DFT results

* ferroelectric LiNbO3 in R3c, Ni on Nb's site, with the pure elements as reservoirs: HSE (remark: an unsure finite-size correction; a hybrid suits this metal reservoir poorly; not checked against measurements) formation energy with Fermi level at valence band top (charge -5) 25.25 eV
* α-quartz GeO2 in P3121, interstitial Au, in the growth that favours it most, with chemical potentials relative to the elements of 0 eV for Au: r2SCAN with HSE06 band edges (remark: a lower state may be missing; an unsure finite-size correction; not checked against measurements) formation energy with Fermi level at valence band top (charge +3) -2.93 eV, formation energy with Fermi level at valence band top (charge +2) -2.12 eV
* Al4Sb3As in P-43m, Si on Al's site, an ordered alloy, in the growth that favours it most, with chemical potentials relative to the elements of 0 eV for Si and -0.48 eV for Al: r2SCAN+rVV10 with HSE06 band edges (remark: not checked against measurements) formation energy with Fermi level at valence band top (charge +1) 0.00 eV, formation energy with Fermi level in mid gap 0.71 eV
* cristobalite-like germanium(IV) selenide in #122, Ru substituting for Ge, in the growth that favours it most, with chemical potentials relative to the elements of -0.8 eV for Ru and -0.06 eV for Ge: r2SCAN+rVV10 with HSE06 band edges (remark: an unsure finite-size correction; not checked against measurements) formation energy with Fermi level at valence band top (charge -4) 10.45 eV
* rutile tin(IV) oxide, Al substituting for Sn, with the pure elements as reservoirs: HSE (remark: not converged with the cell's size; not checked against measurements) formation energy with Fermi level at valence band top (charge +3) -2.63 eV
* ScAl₇N₈ in #8, Pd substituting for Al, an ordered alloy, on the 2a site with 4 N neighbours at a mean 1.91 Å, in the growth that favours it most, with chemical potentials relative to the elements of -0.13 eV for Pd and -2.23 eV for Al: r2SCAN with HSE06 band edges (remark: the host itself is unstable; the chemical potentials are unsure; an unsure finite-size correction; not checked against measurements) formation energy with Fermi level at valence band top (charge +3) 2.56 eV, formation energy with Fermi level at valence band top (charge -3) 14.94 eV
* MgZnO₂ in #26, B substituting for O, an ordered alloy, on the 2a site with 2 Mg + 2 Zn neighbours at a mean 1.98 Å, in the growth that favours it most, with chemical potentials relative to the elements of -2.01 eV for B and -3.28 eV for O: r2SCAN with HSE06 band edges (remark: an unsure finite-size correction; the host itself is unstable; the chemical potentials are unsure; not checked against measurements) formation energy with Fermi level at valence band top (charge +5) -5.21 eV
* alpha-molybdenum(IV) telluride, N interstitial, in the growth that favours it most, with chemical potentials relative to the elements of -1.03 eV for N: r2SCAN+rVV10 with HSE06 band edges (remark: a lower state may be missing; not checked against measurements) formation energy with Fermi level at valence band top (charge +2) 2.62 eV, formation energy with Fermi level at valence band top (charge +1) 2.50 eV, formation energy with Fermi level at valence band top (charge 0) 2.99 eV, formation energy with Fermi level in mid gap 2.99 eV
* rhombohedral BaTiO3 in R3m, W on Ti's site, in the growth that favours it most, with chemical potentials relative to the elements of 0 eV for W and -3.44 eV for Ti: r2SCAN with HSE06 band edges (remark: not checked against measurements) formation energy with Fermi level at valence band top (charge +2) -6.20 eV, formation energy with Fermi level in mid gap -2.24 eV
* stibnite diantimony trisulfide in #62, Co interstitial, in the growth that favours it most, with chemical potentials relative to the elements of -0.69 eV for Co: r2SCAN+rVV10 with HSE06 band edges (remark: a lower state may be missing; not checked against measurements) formation energy with Fermi level at valence band top (charge -3) 5.45 eV, formation energy with Fermi level at valence band top (charge -4) 7.38 eV, formation energy with Fermi level in mid gap 1.04 eV
* In₃AlAs₄ in #215, K interstitial, an ordered alloy, in the growth that favours it most, with chemical potentials relative to the elements of -0.99 eV for K: r2SCAN+rVV10 with HSE06 band edges + a hydrogenic model with r2SCAN's band mass (remark: a lower state may be missing; not checked against measurements) formation energy with Fermi level at valence band top (charge 0) 2.41 eV
* LiNbO3-type lithium metatantalate, Pt substituting for Li, in the growth that favours it most, with chemical potentials relative to the elements of 0 eV for Pt and -3.31 eV for Li: r2SCAN with HSE06 band edges (remark: not checked against measurements) formation energy with Fermi level at valence band top (charge +3) -6.71 eV, formation energy with Fermi level at valence band top (charge +2) -3.45 eV, formation energy with Fermi level at valence band top (charge +1) -0.24 eV, formation energy with Fermi level at valence band top (charge 0) 3.41 eV, formation energy with Fermi level at valence band top (charge -1) 6.59 eV, formation energy with Fermi level in mid gap 1.44 eV